We ran r²SCAN on the recoil ejection of O from the surface of low-cristobalite SiO2(101) bearing 4.9 OCH3/nm² (kick along the outward normal to the O atom, which has 2 O-Si bonds to the surface and lies 3.31 Å below the highest atom, 1.63 nm² cell at 0 K) and found that its mean length of its O-Si bonds to the surface before the kick is 1.62 angstrom, its initial Bader charge of the O recoil atom is -1.61 e and its mean Bader charge on the bonded Si neighbors before the kick is 3.24 e.